Calculated properties

Within r2SCAN+rVV10, zincblende GaN with 6.25% B cation substitution (0 GPa, Ga45B3N48 quasirandom supercell, single configuration) (remark: not checked against measurements) is found to have an a of 4.435 Å.

the gas-phase protolysis MoF6 + H2O2 → Mo(OOH)F5 + HF was studied in ωB97X-D3(BJ), where its r_Mo–O (new bond in product 1) equals 1.82 Å, its Mayer bond order of the new Mo-O bond in the first product equals 1.28, its q_Hirshfeld(Mo) in product 1 equals 1.08 e, its d(H–F) of the new bond in the second product equals 0.93 Å and its BO_Mayer(H–F) of the new bond in product 2 equals 0.97.

Cr_Mo defect in a free-standing 2H-MoTe2 monolayer was studied in dielectric-dependent range-separated hybrid r2SCAN, where its charge state with the lowest formation energy at midgap E_F equals 0.00 e, its maximum stable defect charge q_max equals 1 e and its most negative stable charge state equals -1 e.

Within DFT-r2SCAN, tin replacing hafnium next to interstitial hydrogen in monoclinic HfO2 (defect charge of -1) (remark: such values missed their lab check, which had only other elements; the frozen core may make Hf's shifts 10 to 20% too large) is found to have a Hf 4f XPS binding energy shift from the pristine host (initial-state approximation, one atom 2.0 Å away from the defect center) of -0.31 eV, a Hf 4f XPS binding energy shift from the pristine host (initial-state approximation, one atom 2.1 Å away from the defect center) of -0.23 eV, a Hf 4f XPS binding energy shift from the pristine host (initial-state approximation, one atom 3.8 Å away from the defect center) of -0.31 eV and a Hf 4f XPS binding energy shift from the pristine host (initial-state approximation, one atom 4.2 Å away from the defect center) of -0.46 eV.